Computed values

SiO₂ over Si₃N₄, Si atom (bonded to 4 N at 1.71 to 1.84 Å; 3.1 Å from the defect's centre; 6.9 Å into the amorphous Si3N4 from the other interface) at an N vacancy (charge -2; spin moment 1 μB; 4.6 Å into the amorphous Si3N4 from the interface) in a stack
functional: HSE06
remark: one small model of the interface; atoms move off their sites
net charge on Si from ground-state IAO population analysis: 1.50 e

(001)Si/HfO₂ structure, Si atom (bonded to 1 O at 1.60 Å and 3 Si at 2.33 to 2.53 Å; bonded to the added O; 0.5 Å into the Si from the interface) at a Si dangling bond (backed by three Si) with added O (charge -1; 0.1 Å into the amorphous HfO2 from the interface) in a stack
functional: HSE06
remark: one small model of the interface
net charge on Si from ground-state IAO population analysis: 0.60 e

Hf₀.₅Zr₀.₅O₂/SiO₂/Si(001), Si atom (bonded to 1 O at 1.59 Å and 2 Si at 2.28 to 2.30 Å; 0.0 Å from the defect's centre; 1.0 Å into the Si from the Si/SiO2 interface at the channel's lower face) at a Si dangling bond (backed by two Si and one O) (charge +1; 1.0 Å into the Si from the Si/SiO2 interface at the channel's lower face) in a stack
functional: HSE06
remark: one small model of the interface
net charge on Si from ground-state IAO population analysis: 0.85 e